First-principles data

CuInP2S6-type monolayer of CuGaP2Se6 at the transition state of uniform reversal with its dipole opposite to the polar form's, the polar form is taken with its dipole pointing up, in an applied vertical field D/ε0, positive upward, atoms held fixed by DFT-PBEsol (remark: not checked against measurements) => energy relative to its polar form at -2 V/nm 16.13 meV per 10-atom cell, energy relative to its polar form at -1 V/nm 23.63 meV per 10-atom cell, energy relative to its polar form at -0.4 V/nm 28.19 meV per 10-atom cell, energy relative to its polar form at 0 V/nm 31.26 meV per 10-atom cell, energy relative to its polar form at 0.4 V/nm 34.35 meV per 10-atom cell, energy relative to its polar form at 1 V/nm 39.02 meV per 10-atom cell